Computed values

formula  symmetry  system  theory  remark  result
4H-SiC  P6_3mc  cadmium-for-carbon substitution (CdC), lattice site of multiplicity 2 and Wyckoff letter b, bonded to 4 Si, bond lengths averaging 1.88 Å  HSE06  a further charge may be stable  maximum stable charge state 4 e
alpha-quartz SiO2  P3221  P on O's site, charge 0, spin 1/2, about C1 symmetry, nucleus: O with 2 Si at 1.61 Å, 3.08 Å from the atom with the most spin  HSE06  -  ¹⁷O isotropic hyperfine coupling constant -13.4 MHz; ¹⁷O axial hyperfine parameter b with A∥ = a + 2b -2.63 MHz; nuclear quadrupole coupling constant of ¹⁷O -5.60 MHz; EFG asymmetry parameter η 0.16; spin-up minus spin-down electron count in the atom's Voronoi cell 0.026 electrons; site-projected net spin of s character (PAW sphere) 0.002 electrons